Computed values

CsCrS2 (space group R-3m, No. 166), Sb atom occupying a S lattice site (Sb_S), site fraction 1/14 by vdW-DF-cx (remark: doubtful: the moment doesn't fit the electron count, so bands are partly filled on this k-mesh) -> total spin magnetic moment of the cell 20.14 μB, maximum local spin moment 3.164 μB